Computed values

YTh3 in Pm-3m was studied in DFT-r2SCAN (remark: doubtful), where its energy of mixing from Th and Y in the Fm-3m structure equals 34.24 meV/atom, its Poisson's ratio (Hill average) equals 0.224, its transverse speed of sound in a polycrystal equals 1.850 km/s and its elastic Debye temperature equals 191.4 K.